First-principles data

Crystal & Case & Method & Remark & QTAIM charge on the reacting P atom at the transition state [e] & QTAIM charge on the reacting C atom at the transition state [e] \\
\hline
clean InP(110) & reaction In(CH3)3(g) → In(CH3)2* + CH3* (dissociative adsorption; In(CH3)2 goes to the P atom and CH3 to the In atom) at two top atoms that face each other across a trough (bare In and bare P), 1.47 nm² cell & r2SCAN+rVV10 & the saddle covers only a later part of the step; the saddle may be that of another motion; charges from the smooth valence density & -0.97 & -0.30 \\